DFT results

formula, theory, Mo-O distance (new bond in the first product) [Å], Mo-O Mayer bond order (new bond in the first product), Hirshfeld charge on the Mo in the first product [e], H-Br distance (new bond in the second product) [Å], H-Br Mayer bond order (new bond in the second product)
MoBr4 + HCOOH → Mo(HCOO)Br3 + HBr (gas-phase protonolysis), ωB97X-D3(BJ), 1.99, 1.10, 0.58, 1.42, 0.99